* restructured fluorinated (-111)-oriented monoclinic ZrO2 surface with F, after exchanging 3.0 × 10¹⁴ O atoms/cm² for 2 F apiece, reaction O(surface) + F2(g) → 2 F(surface) + 1/2 O2(g), 1.33 nm² supercell: rev-vdW-DF2//r2SCAN+rVV10 (remark: not checked against measurements; a rebuilt layer, which a real surface needn't reach) mean reaction energy (from zero up to this coverage) -4.13 eV
* gas-phase elimination of an atomic fluorine anion from SnF2(OH)⁻ to leave SnF(OH): ωB97M-V//ωB97X-D3(BJ) (remark: not checked against measurements) dissociation energy at 0 K 3.09 eV
* gaseous AlCl2(SMe), name: dichloro(methanethiolato)aluminium: ωB97M-V//ωB97X-D3(BJ) (remark: not checked against measurements) vertical ionization energy 9.76 eV, adiabatic ionization energy 9.32 eV, adiabatic electron affinity 0.96 eV, anion vertical detachment energy 2.10 eV
* gas-phase reaction MoCpH(CO)3 → MoCp(CO)3 + H: CCSD(T)//PBE0-D3(BJ) (remark: not checked against measurements) bond dissociation enthalpy at 298 K 286.8 kJ/mol